3R-MoS2 [R3m], Gd on Mo's site, in the growth that favours it most, with chemical potentials relative to the elements of -6.14 eV for Gd and -2.97 eV for Mo by r2SCAN+rVV10 with HSE06 band edges + a hydrogenic model with r2SCAN's band mass (remark: the guest's 4f shell is frozen; not checked against measurements) -> E_f(q = 0, EF = E_VBM) 4.44 eV
zincblende boron phosphide, potassium at the boron position, dopant-favourable growth limit, (Δμ_K, Δμ_B) = (-0.59, -0.41) eV with respect to the elements by r2SCAN with HSE06 band edges (remark: not converged with the cell's size; not checked against measurements) -> E_f(q = +2, EF = E_VBM) 8.69 eV, E_f(q = +1, EF = E_VBM) 8.63 eV, E_f(q = 0, EF = E_VBM) 9.46 eV, E_f(q = -1, EF = E_VBM) 10.63 eV, E_f(q = -2, EF = E_VBM) 12.39 eV, ΔHf (EF = E_VBM + Eg/2) 9.46 eV
monoclinic Al₃YN₄ [Cm], lithium at the yttrium position, ordered phase of the alloy, optimal growth conditions for incorporation, chemical potentials of -0.56 eV (Li) and -2.89 eV (Y) relative to their elemental references by r2SCAN with HSE06 band edges (remark: the host itself is unstable; the chemical potentials are unsure; not converged with the cell's size; not checked against measurements) -> E_f(q = +2, EF = E_VBM) -0.89 eV, E_f(q = +1, EF = E_VBM) -0.43 eV, E_f(q = 0, EF = E_VBM) 0.75 eV, E_f(q = -1, EF = E_VBM) 2.61 eV, E_f(q = -2, EF = E_VBM) 4.74 eV, ΔHf (EF = E_VBM + Eg/2) 0.75 eV
cubic Zn₇MgSe₈ [F4̄3m], rhenium at the magnesium position, ordered alloy phase, chemical potential of rhenium set to 0 eV and of magnesium to 0 eV, measured from their elemental values by r2SCAN with HSE06 band edges (remark: not checked against measurements) -> E_f(q = +3, EF = E_VBM) 3.21 eV, E_f(q = +2, EF = E_VBM) 3.41 eV, E_f(q = +1, EF = E_VBM) 4.10 eV, E_f(q = 0, EF = E_VBM) 5.95 eV, E_f(q = -1, EF = E_VBM) 8.91 eV, ΔHf (EF = E_VBM + Eg/2) 5.34 eV
HZO [Cmmm], interstitial silver atom, best-case growth conditions for incorporation, μ_Ag = 0 eV with the elemental standard state as zero by r2SCAN with HSE06 band edges (remark: a lower state may be missing; not checked against measurements) -> E_f(q = +3, EF = E_VBM) -1.82 eV, E_f(q = +2, EF = E_VBM) -0.68 eV, E_f(q = +1, EF = E_VBM) 0.95 eV, E_f(q = 0, EF = E_VBM) 5.74 eV, E_f(q = -1, EF = E_VBM) 9.87 eV, ΔHf (EF = E_VBM + Eg/2) 3.60 eV
rocksalt lead(II) sulfide, antimony at the sulfur position, dopant-favourable growth limit, (Δμ_Sb, Δμ_S) = (0, -1.26) eV with respect to the elements by r2SCAN+rVV10 with HSE06 band edges (remark: not checked against measurements) -> E_f(q = +1, EF = E_VBM) 1.67 eV, E_f(q = -1, EF = E_VBM) 1.11 eV, ΔHf (EF = E_VBM + Eg/2) 0.71 eV
cubic Zn₃MgSe₄ [P4̄3m], oxygen at the selenium position, ordered phase of the alloy, optimal growth conditions for incorporation, chemical potentials of -3.04 eV (O) and -0.04 eV (Se) relative to their elemental references by r2SCAN with HSE06 band edges (remark: not checked against measurements) -> E_f(q = +2, EF = E_VBM) 3.15 eV, E_f(q = 0, EF = E_VBM) 2.18 eV, E_f(q = -1, EF = E_VBM) 5.39 eV, E_f(q = -2, EF = E_VBM) 8.19 eV, ΔHf (EF = E_VBM + Eg/2) 2.18 eV
rhombohedral BTO, strontium at the titanium position, dopant-favourable growth limit, (Δμ_Sr, Δμ_Ti) = (-5.06, -8.9) eV with respect to the elements by r2SCAN with HSE06 band edges (remark: not checked against measurements) -> E_f(q = 0, EF = E_VBM) 3.39 eV
luzonite AlGa₃As₄ [P4̄3m], rhenium at the aluminum position, ordered phase of the alloy, optimal growth conditions for incorporation, chemical potentials of 0 eV (Re) and -1.09 eV (Al) relative to their elemental references by r2SCAN with HSE06 band edges (remark: the defect may not keep this charge in a larger cell; not checked against measurements) -> E_f(q = +3, EF = E_VBM) 2.69 eV, E_f(q = -2, EF = E_VBM) 5.98 eV
tetragonal AlGaSb₂ [P4̄m2], interstitial titanium atom, ordered phase of the alloy, optimal growth conditions for incorporation, Ti chemical potential -1.04 eV relative to its elemental reference by r2SCAN+rVV10 with HSE06 band edges (remark: a lower state may be missing; the defect may not keep this charge in a larger cell; an unsure finite-size correction; not checked against measurements) -> E_f(q = +4, EF = E_VBM) 2.13 eV
cadmium telluride, interstitial sodium atom, best-case growth conditions for incorporation, μ_Na = -1.19 eV with the elemental standard state as zero by r2SCAN+rVV10 with HSE06 band edges (remark: a lower state may be missing; not checked against measurements) -> E_f(q = +1, EF = E_VBM) -0.65 eV, ΔHf (EF = E_VBM + Eg/2) 0.14 eV
ferroelectric LiNbO3 [R3c], Y on Nb's site, in the growth that favours it most, with chemical potentials relative to the elements of -8.67 eV for Y and -7.72 eV for Nb by r2SCAN with HSE06 band edges (remark: not checked against measurements) -> E_f(q = 0, EF = E_VBM) 4.25 eV
2H-tungsten diselenide [P6₃/mmc], titanium at the tungsten position, μi = μi(pure element) for every species by HSE06 hybrid DFT (remark: a hybrid suits this metal reservoir poorly; not checked against measurements) -> E_f(q = -2, EF = E_VBM) 0.24 eV
stibnite (antimony sulfide), molybdenum at the antimony position, substituting at Wyckoff site 4c with 5 S around it at a mean 2.70 Å, best-case growth environment for doping, Mo at -1.92 eV and Sb at 0 eV versus their elemental reservoirs by r2SCAN+rVV10 with HSE06 band edges (remark: not checked against measurements) -> E_f(q = +3, EF = E_VBM) -0.17 eV, E_f(q = +2, EF = E_VBM) 0.33 eV, E_f(q = +1, EF = E_VBM) 1.05 eV, E_f(q = 0, EF = E_VBM) 1.79 eV, E_f(q = -1, EF = E_VBM) 3.32 eV, E_f(q = -2, EF = E_VBM) 4.71 eV
corundum (aluminum oxide), boron at the oxygen position, dopant-favourable growth limit, (Δμ_B, Δμ_O) = (-0.09, -5.51) eV with respect to the elements by r2SCAN with HSE06 band edges (remark: an unsure finite-size correction; not checked against measurements) -> E_f(q = +4, EF = E_VBM) -9.17 eV
cubic Al₃InP₄ [P4̄3m], lanthanum at the indium position, ordered phase of the alloy, optimal growth conditions for incorporation, chemical potentials of -2.87 eV (La) and 0 eV (In) relative to their elemental references by r2SCAN with HSE06 band edges (remark: the defect may not keep this charge in a larger cell; not checked against measurements) -> E_f(q = -1, EF = E_VBM) 5.44 eV
alpha-quartz germania [P3₁21], gold at the germanium position, dopant-favourable growth limit, (Δμ_Au, Δμ_Ge) = (0, -3.08) eV with respect to the elements by r2SCAN with HSE06 band edges (remark: not converged with the cell's size; an unsure finite-size correction; not checked against measurements) -> E_f(q = +4, EF = E_VBM) 1.19 eV, E_f(q = +3, EF = E_VBM) 1.19 eV
rhombohedral bismuth(III) selenide [R3̄m], iron at the bismuth position, dopant-favourable growth limit, (Δμ_Fe, Δμ_Bi) = (-0.64, -0.81) eV with respect to the elements by r2SCAN+rVV10 with HSE06 band edges (remark: not checked against measurements) -> E_f(q = +2, EF = E_VBM) 1.00 eV, E_f(q = +1, EF = E_VBM) 0.80 eV, E_f(q = 0, EF = E_VBM) 0.56 eV, E_f(q = -1, EF = E_VBM) 1.18 eV, ΔHf (EF = E_VBM + Eg/2) 0.56 eV
orthorhombic silicon carbodiimide nitride [Aea2], interstitial manganese atom, with the chemical potential of manganese at -1.38 eV with respect to the elemental reference phase by r2SCAN with HSE06 band edges (remark: a lower state may be missing; the host itself is unstable; the chemical potentials are unsure; an unsure finite-size correction; not checked against measurements) -> E_f(q = +3, EF = E_VBM) -1.53 eV, E_f(q = +2, EF = E_VBM) -2.10 eV, E_f(q = -3, EF = E_VBM) 17.41 eV
bixbyite dysprosia, interstitial silver atom, best-case growth conditions for incorporation, μ_Ag = 0 eV with the elemental standard state as zero by r2SCAN with HSE06 band edges (remark: a lower state may be missing; an unsure finite-size correction; the guest's 4f shell is frozen; not checked against measurements) -> E_f(q = +3, EF = E_VBM) -1.24 eV
Y₃Al₅O₁₂ garnet, iridium at the aluminum position, at the 16a Wyckoff position, CN = 6 (O), d_avg = 1.92 Å, Δμi = 0 for all exchanged species, referenced to the pure elements by HSE06 hybrid DFT (remark: a hybrid suits this metal reservoir poorly; not checked against measurements) -> E_f(q = -1, EF = E_VBM) 12.61 eV, E_f(q = -2, EF = E_VBM) 18.45 eV, E_f(q = -4, EF = E_VBM) 30.18 eV
cubic Al₃GaP₄ [P4̄3m], interstitial silicon atom, ordered phase of the alloy, optimal growth conditions for incorporation, Si chemical potential 0 eV relative to its elemental reference by r2SCAN with HSE06 band edges (remark: a lower state may be missing; not checked against measurements) -> E_f(q = +2, EF = E_VBM) 1.78 eV, E_f(q = +1, EF = E_VBM) 3.05 eV, E_f(q = 0, EF = E_VBM) 4.31 eV, E_f(q = -1, EF = E_VBM) 6.55 eV, ΔHf (EF = E_VBM + Eg/2) 4.09 eV
rhombohedral bismuth(III) telluride [R3̄m], interstitial argon atom, best-case growth conditions for incorporation, μ_Ar = 0 eV with the elemental standard state as zero by r2SCAN+rVV10 with HSE06 band edges (remark: a lower state may be missing; not converged with the cell's size; the defect may not keep this charge in a larger cell; not checked against measurements) -> E_f(q = +1, EF = E_VBM) 2.37 eV
Ga7AlAs8 [F-43m], Sr on Al's site, an ordered alloy, in the growth that favours it most, with chemical potentials relative to the elements of -2.57 eV for Sr and -1.14 eV for Al by r2SCAN with HSE06 band edges (remark: not converged with the cell's size; not checked against measurements) -> E_f(q = 0, EF = E_VBM) 3.18 eV, E_f(q = -1, EF = E_VBM) 3.69 eV, ΔHf (EF = E_VBM + Eg/2) 2.94 eV
magnesium aluminum oxide spinel, interstitial platinum atom, best-case growth conditions for incorporation, μ_Pt = 0 eV with the elemental standard state as zero by r2SCAN with HSE06 band edges (remark: a lower state may be missing; an unsure finite-size correction; the guest may have taken a host atom's site; not checked against measurements) -> E_f(q = +4, EF = E_VBM) -2.84 eV
Ga3AlP4 [P-43m], Sn on Ga's site, an ordered alloy, in the growth that favours it most, with chemical potentials relative to the elements of 0 eV for Sn and -0.94 eV for Ga by r2SCAN with HSE06 band edges + a hydrogenic model with r2SCAN's band mass (remark: not checked against measurements) -> E_f(q = 0, EF = E_VBM) 1.44 eV